DFT results

We ran r2SCAN+rVV10 on As3Sn4 (R-3m, No. 166) and found that its Sn-5s N(EF) per eV per Sn atom is 0.093, its Sn-5p N(EF) per eV per Sn atom is 0.15, its As-4s N(EF) per eV per As atom is 0.021 and its As-4p N(EF) per eV per As atom is 0.24.